Computed values

## UGeO4 (I4_1/amd, no. 141)
EV93 results
net moment: 0.33 μB per atom